DFT results

WCo (space group P-6m2), (11-20) surface, 8.1 Å film by GGA-PBE → density of states N(E) averaged over approximately EF ± 0.2 eV 1.099 states/eV per atom, electron spin polarization in an energy window around EF -10.85 %, maximum local spin moment 1.020 μB
NaTl-type LiZn (space group Fd-3m), (111) surface, 10.5 Å film by LDA (remark: doubtful) → density of states N(E) averaged over approximately EF ± 0.2 eV 0.339 states/eV per atom
hexagonal close-packed titanium, (0001) slab, d_slab = 4.6 Å by GGA-PBE → density of states N(E) averaged over approximately EF ± 0.2 eV 2.007 states/eV per atom
ruthenium cobalt silicide Ru₂Co₃Si₅ (space group P4/mmm) by GGA-PBE → density of states N(E) averaged over approximately EF ± 0.2 eV 0.499 states/eV per atom
Al-Cu compound AlCu (space group R3̄m) by GGA-PBEsol → density of states N(E) averaged over approximately EF ± 0.2 eV 0.308 states/eV per atom, average Fermi velocity 9.626 10⁵ m/s
WGeSi, (100) film, thickness ≈ 8 Å, Pt substituted for the outermost Ge by r²SCAN → density of states N(E) averaged over approximately EF ± 0.2 eV 0.688 states/eV per atom
Sc-Co compound Sc₂Co (space group I4/mcm), (101) slab, d_slab = 10.5 Å by GGA-PBE → density of states N(E) averaged over approximately EF ± 0.2 eV 1.230 states/eV per atom
pyrite-type PtBi2 (space group Pa-3), (001) surface, 13.4 Å film by GGA-PBEsol → density of states N(E) averaged over approximately EF ± 0.2 eV 0.392 states/eV per atom
GeGaSbTe₄ (space group R3m), sheet, 2 ML by rev-vdW-DF2 → density of states N(E) averaged over approximately EF ± 0.2 eV 0.283 states/eV per atom
HfTiN2 (space group Pmmn), (010) surface, 4.4 Å film by rev-vdW-DF2 → density of states N(E) averaged over approximately EF ± 0.2 eV 0.444 states/eV per atom
umangite (Cu₃Se₂), (100) slab, d_slab = 9.4 Å by vdW-DF2 → density of states N(E) averaged over approximately EF ± 0.2 eV 0.681 states/eV per atom
NiAsSe (space group P2₁3), (001) slab, d_slab = 5.9 Å by r²SCAN → density of states N(E) averaged over approximately EF ± 0.2 eV 0.794 states/eV per atom
titanium molybdenum nitride TiMo₃N₂ (space group Imm2), (010) slab, d_slab = 4.2 Å by r²SCAN → density of states N(E) averaged over approximately EF ± 0.2 eV 0.639 states/eV per atom
Ta-Co compound TaCo₃, (0001) film, around 10 Å in thickness by GGA-PBE → density of states N(E) averaged over approximately EF ± 0.2 eV 0.846 states/eV per atom, electron spin polarization in an energy window around EF -63.03 %, maximum local spin moment 1.086 μB
fcc ruthenium metal, (111) slab, d_slab = 6.6 Å by LDA → density of states N(E) averaged over approximately EF ± 0.2 eV 0.999 states/eV per atom
Tl2WCl6 (space group Fm-3m) by GGA-PBE → density of states N(E) averaged over approximately EF ± 0.2 eV 1.210 states/eV per atom
Rh-Pb compound RhPb₂ (space group I4/mcm), (101) slab, d_slab = 4.4 Å by r²SCAN → density of states N(E) averaged over approximately EF ± 0.2 eV 0.745 states/eV per atom
titanium tantalum carbide TiTaC₂ (space group R3̄m), (112̄0) slab, d_slab = 9.3 Å by GGA-PBEsol → density of states N(E) averaged over approximately EF ± 0.2 eV 0.375 states/eV per atom
Nb₂S₃Te (space group Pmn2₁), sheet, 3 ML by GGA-PBEsol → density of states N(E) averaged over approximately EF ± 0.2 eV 0.752 states/eV per atom
B1 yttrium monoarsenide, (001) slab, d_slab = 11.7 Å by GGA-PBE → density of states N(E) averaged over approximately EF ± 0.2 eV 0.085 states/eV per atom
Li-In compound Li₃In (space group I4/mmm), (100) slab, d_slab = 4.2 Å by GGA-PBE → density of states N(E) averaged over approximately EF ± 0.2 eV 0.498 states/eV per atom
Fe-Ni compound Fe₂Ni₃ (space group Immm), (001) slab, d_slab = 19.0 Å by GGA-PBE → density of states N(E) averaged over approximately EF ± 0.2 eV 0.950 states/eV per atom, electron spin polarization in an energy window around EF -66.84 %, maximum local spin moment 2.698 μB
elemental silver (space group R3̄m), (112̄0) slab, d_slab = 7.1 Å by GGA-PBEsol → density of states N(E) averaged over approximately EF ± 0.2 eV 0.272 states/eV per atom
fcc nickel, (001) slab, d_slab = 8.7 Å by GGA-PBE → density of states N(E) averaged over approximately EF ± 0.2 eV 1.627 states/eV per atom, electron spin polarization in an energy window around EF -79.05 %, maximum local spin moment 0.758 μB
NbC (space group P63/mmc), (11-20) surface, 6.2 Å film by GGA-PBEsol → density of states N(E) averaged over approximately EF ± 0.2 eV 0.447 states/eV per atom
hafnium nitride Hf₄N₃ (space group I4/mmm) by GGA-PBEsol → density of states N(E) averaged over approximately EF ± 0.2 eV 0.438 states/eV per atom
TaNbC2 (space group P-6m2), (11-20) surface, 7.6 Å film by r²SCAN → density of states N(E) averaged over approximately EF ± 0.2 eV 0.353 states/eV per atom
rock-salt InN (space group Fm-3m), (110) surface, 6.6 Å film by r²SCAN → density of states N(E) averaged over approximately EF ± 0.2 eV 0.161 states/eV per atom
Na-Li-Sc compound NaLi₆Sc (space group R3̄m) by GGA-PBEsol → density of states N(E) averaged over approximately EF ± 0.2 eV 0.825 states/eV per atom
TaNbAsP (space group Imm2), (010) surface, 6.8 Å film by PW91 → density of states N(E) averaged over approximately EF ± 0.2 eV 0.648 states/eV per atom
Fe-Co compound Fe₃Co₂, (0001) film, approx. thickness: 8 Å, orientation: {111} (parent cubic basis), substitution: Ni for outermost Co by GGA-PBE → density of states N(E) averaged over approximately EF ± 0.2 eV 0.876 states/eV per atom, electron spin polarization in an energy window around EF -62.46 %, maximum local spin moment 2.757 μB
molybdenum(IV) telluride (space group Pa3̄), (001) slab, d_slab = 13.5 Å by r²SCAN (remark: doubtful: the cells may differ in a second way, such as a distortion that only some of them made, so their differences needn't come from the stated change) → density of states N(E) averaged over approximately EF ± 0.2 eV 0.588 states/eV per atom